formula; space group; case; theory; frequency ω at which the normalized cumulative κL of 100 nm grains reaches 50% [1/cm]; frequency ω at which the normalized cumulative κL of 100 nm grains reaches 90% [1/cm]
ilmenite-type ZnSiO3; R-3; at 600 K; DFT (r2SCAN); 112; 529
kermesite (antimony oxysulfide); -; for T = 300 K; r2SCAN+rVV10; 44; 365
β-cadmium monouranate; -; for T = 600 K; DFT (r2SCAN); 70; 422
rhombohedral YNi₂SbO₆; R3, No. 146; for T = 600 K; r2SCAN+U; 77; 174